compound; theory; result
AlHBr_ad → AlH_ad + Br_ad on Al-terminated γ-TiAl (110); rev-vdW-DF2; "Al-Br separation at the saddle point for the dissociating bond 3.27 angstrom; transition-state imaginary-mode wavenumber with immobile slab atoms, sign dropped 36 cm⁻¹; net Bader charge on the adsorbate in the activated complex -0.88 e; change in forward activation energy on including zero-point energy -0.03 eV"
AlHBr* → AlH* + Br* on Al/Sc-terminated Al3Sc(111); rev-vdW-DF2; "Al-Br separation at the saddle point for the dissociating bond 3.30 angstrom; transition-state imaginary-mode wavenumber with immobile slab atoms, sign dropped 35 cm⁻¹; change in forward activation energy on including zero-point energy -0.03 eV"
AlBr2* → AlBr* + Br* on Mo(111); rev-vdW-DF2; "Al-Br separation at the saddle point for the dissociating bond 3.61 angstrom; transition-state imaginary-mode wavenumber with immobile slab atoms, sign dropped 22 cm⁻¹; net Bader charge on the adsorbate in the activated complex -0.33 e; change in forward activation energy on including zero-point energy 0.00 eV"
AlBrCl3(ads) → AlCl3(ads) + Br(ads) on Al-terminated Al3Ta(110); rev-vdW-DF2; "Al-Br separation at the saddle point for the dissociating bond 2.93 angstrom; transition-state imaginary-mode wavenumber with immobile slab atoms, sign dropped 38 cm⁻¹; net Bader charge on the adsorbate in the activated complex -1.87 e; change in forward activation energy on including zero-point energy 0.00 eV"